Calculated properties

Q: What does PET-MAD-S 1.6 (machine-learned potential) give for ordered Hf0.5Ti0.5C in No. 123?
A: The enthalpy of formation is -1.04 eV atom⁻¹.

Task: estimate the r²SCAN result for ordered Hf0.5Ti0.5N in No. 164 (remark: doubtful: it includes the strain energy of another functional's geometry).
Answer: enthalpy of formation -1.66 eV atom⁻¹

Task: estimate the DFT-LDA result for a two-dimensional (2D) nanosheet of ZrSeTe (remark: doubtful: it includes the strain energy of another functional's geometry).
Answer: enthalpy of formation -0.93 eV atom⁻¹

Q: What does GGA-PBEsol give for CoZnOTe in No. 156?
A: The enthalpy of formation is -0.18 eV atom⁻¹.

Task: estimate the SCAN result for TaPbS2 in No. 194 (remark: doubtful: it includes the strain energy of another functional's geometry).
Answer: enthalpy of formation -0.97 eV atom⁻¹

Q: What does DFT-LDA give for Ir4NiCu3 in No. 3 (remark: doubtful: it includes the strain energy of another functional's geometry)?
A: The enthalpy of formation is 0.16 eV atom⁻¹.

Q: What does r²SCAN give for TiVSiGe in No. 59 (1/1 SL)?
A: The enthalpy of formation is -0.36 eV atom⁻¹.

Task: estimate the GGA-PBEsol result for PdAuCu2Sn4 in No. 25 (2/2 SL).
Answer: enthalpy of formation -0.22 eV atom⁻¹

Q: What does DFT-LDA give for KSnSb in P63mc?
A: The enthalpy of formation is -0.35 eV atom⁻¹.

Task: estimate the MACE-MPA-0 (machine-learned potential) result for a two-dimensional (2D) nanosheet of Ce2TeI2 (remark: doubtful: it includes the strain energy of another functional's geometry).
Answer: enthalpy of formation -1.43 eV atom⁻¹

Q: What does rSCAN give for NaAgSe in No. 123 (2/2 SL) (remark: doubtful: it includes the strain energy of another functional's geometry)?
A: The enthalpy of formation is -0.65 eV atom⁻¹.

Task: estimate the GGA-PBE result for FeCuNi2 in No. 10.
Answer: enthalpy of formation 0.04 eV atom⁻¹

Q: What does r2SCAN+D3(BJ) give for SnPbCSi in No. 25 (3/3 SL) (remark: doubtful: it includes the strain energy of another functional's geometry)?
A: The enthalpy of formation is 0.87 eV atom⁻¹.

Task: estimate the optB88-vdW result for HfZr2MoN4 in Cm.
Answer: enthalpy of formation -1.56 eV atom⁻¹

Task: estimate the r²SCAN result for HfZrTi2Si2Ge2 in No. 6 (1/1 SL).
Answer: enthalpy of formation -0.78 eV atom⁻¹

Task: estimate the GGA-PBEsol result for Na2Ag2TeSe in P4mm (1 + 1 superlattice).
Answer: enthalpy of formation -0.55 eV atom⁻¹